Compound	Space group	System	Theory	Remark	Result
RbKBrI	P4/mmm, No. 123	(110) surface, film 13.8 angstroms in thickness	MACE-MPA-0 (machine-learned potential)	-	surface formation energy 0.1 J/m^2
SrMgSn	Pnma, No. 62	(001) surface, film 4.4 angstroms in thickness	r2SCAN meta-GGA	-	electron affinity 1.9 eV
CaSrZnBi2	Cmc21	-	r2SCAN meta-GGA	doubtful: the gap is so narrow that the bands may be inverted	direction-averaged hole mass mh (harmonic mean) 0.068 m_0
AlOCl	Pca2_1, No. 29	atomically thin sheet, 2 monolayers	DFT-LDA	-	electron effective mass 0.48 m_0
GaAl2As3	Cmc21	(110) surface, 12.0 Å film	GGA-PBEsol	-	electron affinity 3.9 eV
WSTe	-	neutral W vacancy (12-fold site) in a sheet, 36-atom cell	GGA-PBEsol	-	valence band maximum below the vacuum level 4.8 eV
Sr2Ni4SnSb3	P-4m2, No. 115	neutral antisite Sn on the Ni sublattice (site 1 of 3), 30-atom cell, μi = μi(pure element)	vdW-DF-cx	doubtful: it includes the strain energy of another functional's geometry	energy of formation 1.2 eV
Nb2Cu3Al	P6_3/mmc, No. 194	neutral antisite Cu on the Al sublattice, supercell size: 36 atoms	GGA-PBEsol	doubtful: a missing or small moment may come from starting with too little spin, or none	net spin magnetisation per cell 0.000 Bohr magnetons; largest single-site spin moment (m_max) 0.000 Bohr magnetons
KHg2AlS4	I222	neutral K vacancy, 32-atom cell, from the pure elements	mBEEF	doubtful: it includes the strain energy of another functional's geometry	energy of formation 4.5 eV
Hf3ZnO	Cmcm, No. 63	-	vdW-DF-C09	-	density of states within about 0.2 eV of the Fermi energy 0.608 states/eV per atom
Ta4Nb3V	P4/mmm, No. 123	Nb-site Pb (14-fold site), substitution level 1/12	r2SCAN meta-GGA	-	density of states within about 0.4 eV of the Fermi energy 1.191 states/eV per atom
Zr2MoGe6	C222, No. 21	(001) surface, film 6.9 angstroms in thickness	HSE06 hybrid DFT	doubtful	density of states within about 0.2 eV of the Fermi energy 0.458 states/eV per atom
Zn2SeTe	I-42d	(110) surface, 6.2 Å film	WC	-	valence band maximum below the vacuum level 5.5 eV
Sc5GeS5	C2/m	(010) surface, 7.8 Å film	HSE06 hybrid DFT	doubtful: it includes the strain energy of another functional's geometry	surface formation energy 0.6 J/m^2
Y2ZrZn3	P-3m1, No. 164	(10-10) surface, film 12.6 angstroms in thickness	AM05	-	density of states within about 0.2 eV of the Fermi energy 1.031 states/eV per atom
Ba2Ag4Zn3Ga	C222, No. 21	Ag-site Pt (site 1 of 3), substitution level 1/12	r2SCAN meta-GGA	-	length of lattice vector a 6.568 Å; unit-cell parameter b 6.805 Å; lattice parameter c 10.33 Å; ⟨d⟩ from the doped site to its 4 NNs 2.563 Å; per-atom volume change ΔV/V0 -0.866 %